crystal	space group	functional	remark	result
NiNbO4	I4_1md, No. 109	PBEsol	-	harmonic mean of the directional hole effective masses 0.985 m₀; G_Hill 84.46 GPa; Young's modulus E in the Hill approximation 221.6 GPa; C11 365.6 GPa; C12 29.58 GPa; C13 158.2 GPa
Rb4K4Ag4As3P	Cm	r²SCAN	doubtful	harmonic mean of the directional hole effective masses 2.703 m₀
Cs2AgCuO4	Amm2	r²SCAN	doubtful	harmonic mean of the directional hole effective masses 2.289 m₀
Mg2PtS4	Imma, No. 74	v2-sregTM	doubtful: the gap is so narrow that the bands may be inverted	harmonic mean of the directional hole effective masses 0.858 m₀
KLiTlSb	R3m	rSCAN	-	harmonic mean of the directional hole effective masses 0.432 m₀
Ba4As2Se	Fd-3m, No. 227	r2SCAN+D3(BJ)	doubtful	harmonic mean of the directional hole effective masses 1.700 m₀
NaLiBeGeSe4	I-4, No. 82	PBEsol	-	harmonic mean of the directional hole effective masses 0.636 m₀; G_Hill 13.60 GPa; Young's modulus E in the Hill approximation 36.27 GPa; C11 69.77 GPa; C12 27.74 GPa; C13 31.61 GPa
Sb4In2Se3S5Cl2	P1, No. 1	PBEsol	doubtful	harmonic mean of the directional hole effective masses 0.483 m₀
CsLiI2	P4/nmm, No. 129	rev-vdW-DF2	-	harmonic mean of the directional hole effective masses 0.638 m₀; C11 19.59 GPa; C12 19.72 GPa; C13 3.65 GPa; C33 28.34 GPa
Cd2BiSbO6	R3	LDA	-	harmonic mean of the directional hole effective masses 2.093 m₀; G_Hill 39.25 GPa; Young's modulus E in the Hill approximation 106.5 GPa; C11 227.9 GPa; C12 137.8 GPa; C13 82.71 GPa
Y3BiO4Se2	Amm2, No. 38	HSE03+SOC	-	harmonic mean of the directional hole effective masses 0.640 m₀; mixing enthalpy with respect to I4/mmm Bi2O2Se and I4/mmm Y2O2Se 2.887 meV per atom
CuAgMnSiS4	I-4, No. 82	r²SCAN	-	harmonic mean of the directional hole effective masses 0.567 m₀; G_Hill 23.18 GPa; Young's modulus E in the Hill approximation 62.98 GPa; highest spin magnetic moment among all atomic sites 4.375 μ_B; mixing enthalpy with respect to I-42m Cu2MnSiS4 and I-42m Ag2MnSiS4 7.469 meV per atom; Voigt-Reuss-Hill Poisson ratio ν_VRH 0.358
BaSrTlInI6	R3, No. 146	r²SCAN	-	harmonic mean of the directional hole effective masses 1.209 m₀; G_Hill 3.21 GPa; Young's modulus E in the Hill approximation 8.96 GPa; C11 19.03 GPa; C12 14.01 GPa; C13 12.27 GPa
Sr2Bi2O2S3	C2/m	PBEsol	-	harmonic mean of the directional hole effective masses 0.513 m₀; G_Hill 25.13 GPa; Young's modulus E in the Hill approximation 64.58 GPa; Voigt-Reuss-Hill Poisson ratio ν_VRH 0.285; polycrystalline longitudinal elastic wave velocity vl 3.728 km s⁻¹
HfP2O6ClF	P3m1, No. 156	SCAN+rVV10	doubtful	harmonic mean of the directional hole effective masses 2.652 m₀
Ga4P2SbAs	Pm, No. 6	r²SCAN	-	harmonic mean of the directional hole effective masses 0.184 m₀; G_Hill 46.87 GPa; Young's modulus E in the Hill approximation 115.8 GPa; mixing enthalpy with respect to Pmc21 Ga2PSb and Pmc21 Ga2PAs 15.79 meV per atom; Voigt-Reuss-Hill Poisson ratio ν_VRH 0.235; Vickers hardness predicted by an empirical model 7.077 GPa